DFT results

crystal  space group  case  method  remark  result
Σ3 [1-10] (11-1)/(-1-15) asymmetrical tilt grain boundary in diamond-structure silicon  -  -  GGA-PBEsol  from thin grains and few k-points, so it can be tenths of an eV off; a lower structure may exist  EHO − E_VBM(bulk) -0.14 eV; energy of the lowest empty state relative to the bulk conduction-band edge 0.17 eV
the reaction Al(Me-amd)(C2H5)* → Al(C2H5)* + Me-amd* on Al/Rh-terminated RhAl(110)  -  Me-amd: N,N'-dimethylacetamidinate  r2SCAN+rVV10//rev-vdW-DF2  the same calculation in rev-vdW-DF2 missed its lab check  barrier height from the adsorbed reactant to the transition state 0.32 eV
lanthanum copper phosphide LaCu₄P₃  P4/nmm  r2SCAN-relaxed structure  LAK  -  ρλ along the a axis at constant λ 31.3 ×10⁻¹⁶ Ω m²; ρ₀λ product along c (constant mean free path approximation) 41.4 ×10⁻¹⁶ Ω m²; ρλ product (constant mean free path, from the direction-averaged conductivity) 34.1 ×10⁻¹⁶ Ω m²
ruthenium  P6₃/mmc  oxygen interstitial migration, along the fastest direction [001], p(O₂) = 1 bar, assuming a dilute solution and no compound formation  PBEsol + harmonic transition-state theory on rescaled r2SCAN geometries and vibrations  the same calculation in r2SCAN missed its lab check on diffusivities; reaching this path from the most stable site may cost more  base-10 logarithm of the permeability in atoms per meter per second at 100 °C -14.3; base-10 logarithm of the permeability in atoms per meter per second at 400 °C -0.1; base-10 logarithm of the permeability in atoms per meter per second at 800 °C 6.6
a-Ga-Zn-O (cation ratio Ga:Zn = 5:1)  -  H atom (neighbours Ga at 1.68 Å (which has 2 O), Ga at 1.74 Å (4 O); nearest O at 2.52 and 2.67 Å) at an O vacancy holding one H (charge 0; as H on metal; the missing O was bonded to 3 Ga; nearest metals Ga at 1.6 Å, Ga at 1.8 Å, Ga at 2.3 Å, Ga at 3.4 Å and Ga at 3.5 Å)  LAK on r2SCAN geometries  not checked against measurements; a learned potential made the glass; this form is never the stable one in HSE06  isotropic hyperfine coupling a_iso(¹H) 138 MHz; principal ¹H hyperfine coupling constant of least magnitude 132 MHz; intermediate-magnitude principal value of the ¹H hyperfine tensor 135 MHz; principal hyperfine parameter Aii of ¹H (largest in magnitude) 146 MHz
titanium disilicide  Cmcm  random substitution of silicon by titanium, 9% of Si sites, equivalent to 6.1 per 100 total lattice sites, no thermal vibrations, isotropic average  r2SCAN + Kubo-Greenwood on PBEsol geometries  not checked against measurements  residual (zero-temperature) resistivity 186 uOhm cm; concentration-normalised residual resistivity of the defects 31 μΩ cm per % of sites
copper dialuminide  I4/mcm  free-standing (110) slab, 0.57 nm thick,, 5 atomic planes thick, aluminum outermost on each side, initially 1.35 Å from the aluminum plane beneath, conduction along [1-1-1] at 300 K  PBEsol on rescaled r2SCAN geometries  not checked against measurements  ballistic conductance per unit width 8.17 G₀/nm; G_ballistic/A 1.12 ×10¹⁵ S/m²; conductance per unit cross section relative to bulk in the ballistic limit 1.14; conductivity relative to bulk at the same constant relaxation time 0.799
melt-quenched amorphous InGaZnO₄ (quench rate 270 K/ps)  -  In atom (bonded to 6 O; to 5 O without the defect; 3.00 Å from the defect) at interstitial H (charge -1; as a hydroxyl; nearest metals In at 2.5 Å, In at 2.5 Å, In at 2.8 Å, Zn at 2.8 Å and In at 3.0 Å)  r²SCAN  not checked against measurements; a learned potential made the glass; metals trap two of the electrons, and in HSE06 such forms are almost never as stable as charge +1; without the cell's charged background, about 0.2 eV higher per unit of positive charge; with the core hole its sign may differ  In 1s binding energy shift in the initial-state approximation, relative to the In mean in the pristine film -0.52 eV; initial-state In 1s core-level binding energy shift relative to the same atom in the defect-free structure -0.11 eV
polar orthorhombic (Pca21) ZrO2 with Ta on 3.12% of the cation sites and N on 1.56% of the anion sites  -  stress-free, one quasi-random Zr31TaO63N cell, single domain, axis 1 the long one and 3 along the polarization as counted from fluorite  r2SCAN+rVV10  not checked against measurements  elastic stiffness C11 376 GPa; elastic stiffness C22 390 GPa; elastic stiffness C33 380 GPa; elastic stiffness C23 128 GPa; elastic stiffness C13 110 GPa; elastic stiffness C12 145 GPa
Si-terminated NbSi₂(10-12) with an adlayer of Cl atoms  -  slab area 1.53 × 10⁻¹⁴ cm² per cell  rev-vdW-DF2  the surface itself rearranges  work function at a coverage of 11.1 per nm² 5.41 eV; mean net charge per adsorbate from Bader analysis, coverage 11.1 per nm² -0.66 e
In₂O₃ (Ia-3) doped on In sites at an atomic ratio Nb/(Nb + In) = 6.25% (1.9×10²¹ cm⁻³)  -  ordered neutral dopants, site CN = 6 (O neighbors), undoped-host lattice (r2SCAN), site sym. 2, w/o SOC  LAK on r2SCAN geometries  not checked against measurements; another form is close in energy, and other methods may prefer it  mean energy of the second-lowest majority-spin Nb d level in the conduction band (above the valence band edge) 4.67 eV; bottom of the second-lowest majority-spin Nb d level in the conduction band (above the valence band edge) 4.17 eV; top of the second-lowest majority-spin Nb d level in the conduction band (above the valence band edge) 5.39 eV; filling of the second-lowest majority-spin Nb d level in the conduction band 0.0 %; share on Nb of the second-lowest majority-spin Nb d level in the conduction band 58 %
amorphous Si3N4 with 4.3 NH2 and 4.3 NH per nm²  -  reaction N-H* + Ru(tmm)(CO)3 → N-Ru(CO)3(tmm·H)* (Ru(tmm)(CO)3 = tricarbonyl(trimethylenemethane)ruthenium) at a full inhibitor layer of CF3COOH (bound by CF3COOH + NH2* → C2O2F3* + NH3; 3.4 per nm²), 1.16 nm² cell  ωB97M-V//r2SCAN+rVV10  not checked against measurements; from a constrained structure, not a true saddle; its edge-sharing tetrahedra may be unusually reactive; one patch of a glass that a learned potential made; the slab has a lower form; the true top may be higher  apparent barrier (transition state vs. separated reactants) 1.72 eV; activation energy from the adsorbed state 2.31 eV; inhibitor-induced shift in transition-state energy (inhibited minus uninhibited surface, each at its best site) 1.17 eV
gas-phase dissociative ionization e⁻ + PCl2(SMe) → PCl(SMe)⁺ + Cl + 2 e⁻  -  -  ωB97M-V//ωB97X-D3(BJ)  not checked against measurements  thermochemical onset at 0 K 10.79 eV
clean W(110) surface  -  reaction SiH3(NSi2H6) → SiH2(NSi2H6)* + H* at a full inhibitor layer of (dimethylamino)trimethylsilane (bound by SiMe3(NMe2) → SiC5H14N* + ½ H2; 2.0 per nm²), less one molecule per cell,, A = 1.48 nm², P = 10 Pa  transition-state theory on r2SCAN+rVV10  not checked against measurements; with estimated vibrations  log10 A (s⁻¹), reaction from the adsorbed state, 250 °C 13.1; decadic logarithm of the rate coefficient in s⁻¹ for reaction out of the adsorbed state at 250 °C 12.5
substitutional nitrogen impurity (N_O) in amorphous Ga₂O₃  -  site mean  DD-PBE0  a learned potential made the glass; not checked against measurements, and a related check on crystals missed; a single hole may be bound too weakly  trap depth Ec − Et (+1/0) 2.20 eV; trap depth Ec − Et (0/-1) 2.05 eV; trap level Et − Ev (+1/0) 2.65 eV; trap level Et − Ev (0/-1) 2.81 eV
HfO₂ on SiO₂ (both amorphous)  -  Si atom (bonded to 3 O at 1.71 to 1.87 Å; 1.6 Å from the defect's centre; 2.1 Å into the amorphous SiO2 from the interface) at an O vacancy (charge -2; 3.1 Å into the amorphous SiO2 from the interface) in a stack  HSE06 ΔSCF  atoms' shifts narrowly missed their lab check; one small model of the interface; the frozen core made Si's shifts 12% too large in test molecules  ΔEB(Si 2p) referenced to the average line position inside the a-SiO₂ layer without the defect -2.93 eV
gas-phase dissociative electron attachment e⁻ + Ta(NtBu)Cl → TaCl⁻ + NtBu  -  -  ωB97M-V//ωB97X-D3(BJ)  not checked against measurements; includes a large, rough spin-orbit shift; spin-contaminated  thermochemical onset at 0 K 4.63 eV
gaseous TiF(OH)2  -  name: fluorodihydroxotitanium  binary-encounter-Bethe (BEB) theory on Hartree-Fock orbitals with an ωB97M-V threshold  not checked against measurements; Hartree-Fock's electronic state may differ from DFT's  total electron-impact ionization cross section at 70 eV 7.29 Å²; total electron-impact ionization cross section at 100 eV 7.63 Å²; total electron-impact ionization cross section at 200 eV 6.78 Å²; total electron-impact ionization cross section at 500 eV 4.37 Å²; total electron-impact ionization cross section at 1000 eV 2.75 Å²
alpha-quartz SiO2  P3221  interstitial Cu, net spin 0 μB at charge +1 and 1 μB at charge 0  DD-r2SCAN  one charge is never the lowest (negative U)  trap level Et − Ev (+1/0) 8.44 eV; trap depth Ec − Et (+1/0) 2.14 eV
orthorhombic (Pca2_1) ZrO₂(001) ferroelectric capacitor with W(110) electrodes at zero bias  -  8 cation planes thick, bcc W strained to fit the film, abrupt single-domain model, polarization counted from cubic fluorite, at the interface that the polarization points away from  r2SCAN+rVV10  not checked against measurements  d_int (last cation plane of the film to first plane of the electrode) 2.80 Å; buckling of the interfacial electrode plane 0.24 Å; total Bader charge in the interface-side half of the electrode slab 3.10 e/nm²; mean O Bader charge (outermost O sites of the film) -1.25 e; max. height of film O above the film's terminating cation layer 1.41 Å
reaction CoCp(CO)2* → Co(cyclo[CCHCHCHCH])(CO)2* + H* on Si-terminated CoSi2(111) precovered with 16.1 Si per nm²  -  slab area 1.49 × 10⁻¹⁴ cm² per cell  RPBE//rev-vdW-DF2  the barrier may be too high, as the path starts above the reactants' lowest state; the barrier may be too low, as DFT didn't follow the whole path; the reactant is unbound in this method, so this means little  barrier height from the adsorbed reactant to the transition state 0.94 eV
a-Ga-Zn-O (cation ratio Ga:Zn = 1:2)  -  Zn atom (bonded to 4 O; 3.88 Å from the defect) at interstitial H (charge +1; as a hydroxyl; nearest metals Zn at 2.5 Å, Zn at 2.5 Å, Zn at 2.5 Å, Zn at 2.9 Å and Ga at 2.9 Å)  r²SCAN  such values missed their lab check; a learned potential made the glass  C_Q(⁶⁷Zn) 36.9 MHz; electric field gradient asymmetry parameter 0.43
barium fluoride(110) surface  Fm-3m  fluorite-type structure, 15.3 Å slab, with a stepped cut in a cell of 4.38 × 12.39 Å, for the F atom 2.14 Å below the outermost atom  r²SCAN  -  Bader charge -0.85 e; minimum F–Ba separation (smallest of its 2 different values) 2.542 Å; nearest-neighbor F–Ba distance (larger of 2 distinct values) 2.543 Å
N on O's site in amorphous In-Ga-Zn oxide (In:Ga:Zn = 2:1:3)  -  at an O site originally bonded to Ga at 1.78 Å, Zn at 1.88 Å, Zn at 1.97 Å  HSE  a learned potential made the glass; not checked against measurements, and a related check on crystals missed; a single hole may be bound too weakly; one site in one model  trap depth Ec − Et (+1/0) 0.49 eV; trap depth Ec − Et (0/-1) 0.18 eV; trap level Et − Ev (+1/0) 1.75 eV; trap level Et − Ev (0/-1) 2.06 eV